| compound | symmetry | system | functional | remark | result |
|---|---|---|---|---|---|
| IrO2 (iridium dioxide) | #136 | Re(Ir), rich limits set by the pure elements or spontaneous vacancies, ignoring other compounds | PBEsol on r2SCAN geometries | not checked against measurements | solution energy (Ir-rich, Re from bulk Re) -1.62 eV; solution energy (O-rich, Re from bulk Re) -4.28 eV |
| polar orthorhombic hafnium dioxide | #29 | W(Hf), net spin 0 μB at charge -4 and 1 μB at charge -5 | HSE06 | one charge is never the lowest (negative U); an unsure charge correction; such values missed their lab check | emission width at 0 K (hole capture at charge -5) 0.49 eV |